Calculated properties

formula	space group	case	functional	mean distance to the nearest neighbour [Å]	distance between the film's outermost nuclei [Å]	shortest distance between two atoms [Å]
intermetallic SrCaAuAl	Amm2, orthorhombic	(010) facet, 8.7 Å thick	DFT (r2SCAN)	2.825	6.732	2.484
rubidium strontium chloride (RbSrCl3)	Pnma, orthorhombic	(001) facet, 15.2 Å thick	DFT (r2SCAN)	2.932	13.85	2.779